Computed values

compound; system; functional; remark; result
a free-standing (100) film of 6 cation layers cut from polar orthorhombic (Pca21) HfO2; polar axis c, 1×2 cell, bare, doped with 1 Ba for Hf and 1 O vacancy per 51 Å² cell, dopants in the outermost cation layer; LDA on r2SCAN+rVV10 geometries; "not checked against measurements; the doped film is only metastable"; "incorporation energy per Ba dopant from rocksalt BaO, with monoclinic HfO2 as by-product -1.577 eV per Ba; doping-induced change in the vacuum level difference (dopant-side surface minus opposite surface) -1.87 eV"
isolated slab with 6 metal-atom layers built from bulk P21/c ZrO2 in the (001) orientation; 2×1 in-plane supercell, bare slab, 1 Ba replacing Zr plus 1 O vacancy in a 54 Å² cell, dopants in the film's middle layers; one-shot HSE06 on r2SCAN+rVV10 orbitals and geometries; "not checked against measurements; the doped film is only metastable"; incorporation energy per Ba dopant from rocksalt BaO, with monoclinic ZrO2 as by-product 1.500 eV per Ba